Computed values

Formula, Symmetry, Case, Theory, Remark, Outward relaxation relative to the bulk-terminated position [Å], Magnitude of the lateral shift from the unrelaxed bulk position [Å], q_Bader [e], Closest Fe-Al contact [Å]
FeAl (iron monoaluminide), "Pm-3m, #221", "(211)-oriented surface, Al termination (counter-surface Fe), 16.2 Å slab relaxed in a 1×1 cell, plane-splitting cleavage, Fe site 1.19 Å under the top atom", r2SCAN, "a lower, probably false magnetic state was set aside", -0.08, 0.29, -2.45, 2.32